intermetallic Ba₂Sr₂Ag (P4/mmm, #123) | DFT-LDA | ΔE_f: -0.06 eV/atom
Rb₂GeCl₂Br₄ (C2/m, #12) | LAK (remark: doubtful: it includes the strain energy of another functional's geometry) | ΔE_f: -1.50 eV/atom
intermetallic LaAlSn (P-6m2, #187) | vdW-DF3-opt1 | ΔE_f: -0.62 eV/atom
Cd₄Mg₂STe₅ (P3m1, #156) | r2SCAN-L | ΔE_f: -0.73 eV/atom
Cd4TeSe3 (Pm-3m) | SCAN (remark: doubtful: it includes the strain energy of another functional's geometry) | ΔE_f: -0.49 eV/atom
Na₂PbGeTe₂Se₂ (Fmm2, #42) | DFT-LDA | ΔE_f: -0.56 eV/atom
TaW2ReP4 (P-6m2) | PET-OMat-S (machine-learned potential) | ΔE_f: -0.47 eV/atom
strontium zinc aluminum silicide (Sr₃ZnAl₃Si₂) (P-62m, #189) | revTPSS | ΔE_f: -0.29 eV/atom